First-principles data

| Compound | Space group | System | Theory | Aluminum–phosphorus distance for the 4 closest phosphorus neighbors [Å] | Al–P stretching force constant for the 4 nearest P neighbors [eV/Å²] |
|---|---|---|---|---|---|
| cubic boron phosphide | - | Al incorporated on the B sublattice (Al_B), charge state q = 0 | PBEsol | 2.20 | 14.0 |
| zinc-blende InP | F-43m | Al on In's site, neutral | r2SCAN | 2.40 | 5.3 |
| zinc-blende AlP | F-43m | - | PBEsol | 2.37 | 6.3 |